Simulation summary

Crystal & Symmetry & Functional & Volume per atom [Å³/atom] \\
\hline
monoclinic Mo$_{3}$SiGe$_{5}$ & C2 & MACE-MPA-0 (machine-learned potential) & 15 \\